DFT results

At the DFT (r2SCAN) level, SnZnO2 (Pm) shows a volume per atom of 14.9 A^3/atom.
At the MACE-MPA-0 (machine-learned potential) level, Sb incorporated on the Si sublattice in wurtzite-stannite Cu₂ZnSiS₄ (sublattice concentration 1/4) shows a substitutional energy of 2.17 eV.
At the DFT (r2SCAN) level, the (112̄0) surface of RbY₂TlS₄ (P6̄m2) (film thickness 6.0 Å) shows a γ_surf of 0.73 J m-2.
At the HISS level, the (001) surface of GdCrO₃ (Pnma) (film thickness 10.5 Å) (remark: not the ground state; doubtful: it includes the strain energy of another functional's geometry) shows a γ_surf of 1.77 J m-2.